First-principles data

At the HSE12 level, the neutral point defect Al(Zr) in Zr-Pt-Pd-Al compound Zr2PtPdAl2 (P-6m2) (periodic cell with 36 atoms) shows a density of states within about 0.4 eV of the Fermi level of 0.415 states/eV per atom.

According to r²SCAN+D3(BJ), Al2In5SiSb6 (P1) (far configuration) has a theoretical widest gap near the Fermi level of 0.801 eV and a theoretical gap between filled and empty levels of 0.000 eV.

At the PET-OMat-S+D3(BJ) (machine-learned potential) level, the neutral point defect H(i) in ScAl5N6 (scandium aluminum nitride) (P-4m2) (relative to the pure elements, supercell of 48 atoms) shows a defect formation energy of 0.38 eV.

At the r2SCAN level, the (010) surface of Al5As2Sb3 (Cm) (6.3 Å film) shows a surface energy of 0.73 J/m2.

At the r²SCAN+D3(BJ)-ATM level, B3N2P (I-4m2) shows a mean electron mass of 0.43 m_e.

At the r2SCAN level, the (11-20) surface plane of Au-In-Bi compound Au3In4Bi3 (P3m1) (film 6.7 angstroms in thickness) shows a surface energy of 0.38 J/m2.

At the r²SCAN+SOC level, the neutral point defect V(In) (site 1 of 4) in Rh-In compound RhIn5 (Pmma) (supercell size: 24 atoms, chemical potential limit: Rh-rich) (remark: doubtful: it includes the strain energy of another functional's geometry) shows a defect formation energy of 0.79 eV.

At the r2SCAN level, the (001) surface of InGa2AlSe6 (C2/c) (13.0 Å film) shows an ionization energy of 6.14 eV.

According to optB88-vdW, the point defect I(Te) (site 2 of 3) in ordered MoS0.5Se0.75Te0.75 (P1) (1-in-6 replacement) has a theoretical widest gap near the Fermi level of 0.622 eV and a theoretical gap between filled and empty levels of 0.000 eV.

According to LDA, the V-Ir-In compound VIr3In2 (P4/mmm) (remark: doubtful: it includes the strain energy of another functional's geometry) has an energy of formation of -0.22 eV/atom.

At the vdW-DF-C09 level, the (101) surface of CaWO4 (I41/a) (14.2 Å film) shows an ionization energy of 5.98 eV.

According to HSE06, the neutral point defect V(Al) in Hf-Pd-Al compound HfPd6Al (P4/mmm) (periodic cell with 32 atoms) has a density of states within about 0.4 eV of the Fermi level of 0.411 states/eV per atom.